Crystal; Space group; System; Method; Result
Al1 As1; -; thin (110)-oriented layer, about 14 Å thick, with P for the outermost As; GGA-PBEsol; "average nearest-neighbour interatomic distance 2.410 Å; thickness d from the bottommost to the topmost atom 12.20 Å; distance from a substituted site to the nearest host atom in the film 2.355 Å"
Ge1 Si4 Sn1; P-1; -; GGA-PBEsol; calculated E_gap 0.37 eV